DFT results

Zr6Ta3Mo2C9 (space group #166), non-spin-polarized by r²SCAN -> density 8.99 g/cm³, cohesive energy 7.67 eV/atom, states at Fermi level 0.29 per eV per atom
LaNi4B (space group #191) by r²SCAN -> density 8.26 g/cm³, energy above competing phases -2 meV/atom, cohesive energy 5.17 eV/atom, states at Fermi level 0.40 per eV per atom
Ta3W5B7 (space group Amm2) by r²SCAN -> density 15.19 g/cm³, energy above competing phases 26 meV/atom, cohesive energy 7.68 eV/atom, states at Fermi level 0.30 per eV per atom
BiCd2VO6 (space group #36) by r²SCAN -> density 6.88 g/cm³, energy above competing phases -5 meV/atom, cohesive energy 4.42 eV/atom
Mg(OH)2 (space group #92) by r2SCAN+D3 -> density 2.66 g/cm³, energy above competing phases 33 meV/atom [experiment: Mg(OH)2 (brucite, P-3m1): density 2.4 g/cm³ (synthetic)]
AgVO3 (space group #67) by GGA-PBE -> density 3.06 g/cm³, cohesive energy 5.15 eV/atom [experiment: AgVO3 (orthorhombic): density 5200 kg/m³]
Ca4FeO5 (space group C2/m) by r2SCAN+U -> density 3.77 g/cm³, energy above competing phases 35 meV/atom
RbLiCrO4 (space group P63) by GGA-PBE -> density 2.86 g/cm³, energy above competing phases -17 meV/atom, cohesive energy 4.79 eV/atom
Sr(N3)2 (space group #15) by r2SCAN+rVV10 -> density 2.85 g/cm³, energy above competing phases 80 meV/atom, cohesive energy 4.63 eV/atom [experiment: Sr(N3)2 (Fddd): density 2.73 g/cm³]
HfVGe (space group #139) by r²SCAN -> density 10.17 g/cm³, states at Fermi level 0.46 per eV per atom
TlAlMo2O8 (space group #164) by r²SCAN -> density 4.63 g/cm³, energy above competing phases -13 meV/atom, cohesive energy 5.56 eV/atom
NaSrP (space group #189) by r²SCAN -> density 3.09 g/cm³, energy above competing phases -81 meV/atom, cohesive energy 3.07 eV/atom
Ba4Pt2Sn (space group I-42d) by r²SCAN -> density 6.91 g/cm³, energy above competing phases 95 meV/atom, cohesive energy 4.00 eV/atom
BaYCuTe3 (space group Cmcm) by r²SCAN -> density 5.90 g/cm³, energy above competing phases -32 meV/atom, cohesive energy 4.29 eV/atom
K2Mn3S4 (space group #13) by r²SCAN -> density 2.92 g/cm³, energy above competing phases -48 meV/atom, cohesive energy 3.88 eV/atom [experiment: K2Mn3S4 (orthorhombic): density 2.85 g/cm³ (single crystal, pycnometry)]
CaPt (space group #63), non-spin-polarized by r²SCAN -> density 8.57 g/cm³, cohesive energy 4.82 eV/atom, states at Fermi level 0.13 per eV per atom